Simulation summary

When Zn9Se8Cl2 (No. 6) is calculated with r²SCAN+rVV10, the volume is 23 Å³/atom.
When Ga23Ge2As23 (No. 156) is calculated with HSE06, the theoretical band gap is 0.2 eV.